Computed values

According to DFT-LDA, CaScSiH in P-6m2 has a K_0 of 64 GPa.

According to r2SCAN meta-GGA, CaZn2P2 in P-3m1 (uniaxially strained by -1% along [0001]) has a hole eff. mass (directional harmonic avg.) of 0.242 mₑ, a strain energy per atom of 0.637 meV/atom and a uniaxial stress (tension positive) of -1.173 GPa.

According to DFT (PBEsol), RhSe2 in P42/mnm has a lowest Γ-point phonon frequency excluding acoustic modes (imaginary reported as negative) of -104.1 cm⁻¹.

At the SevenNet-0 (machine-learned potential) level, PtCuAl in P3m1 shows a lowest Γ-point phonon frequency excluding acoustic modes (imaginary reported as negative) of 72.79 cm⁻¹.

At the DFT (PBE) level, HfSiC2 in P3m1 (+1.6% (0001) biaxial strain) (remark: doubtful) shows a hole eff. mass (directional harmonic avg.) of 3.244 mₑ.

At the DFT (PBEsol) level, CaCN2 in R-3m shows a K_0 of 75 GPa.

According to HSE06 hybrid DFT, CdHgSe2 in R3m has a theoretical band gap E_g of 0.58 eV.

According to r2SCAN meta-GGA, TaMoW2 in P4/mmm has an elastic stiffness constant C33 of 483.9 GPa, an elastic stiffness constant C44 of 110.1 GPa, a direction-averaged Drude plasma frequency of 6.802 eV, a ħω_p,ab of 6.745 eV, a c-axis Drude plasma frequency of 6.915 eV and a directionally averaged resistivity–mean free path product of 10.53 10⁻¹⁶ Ω m².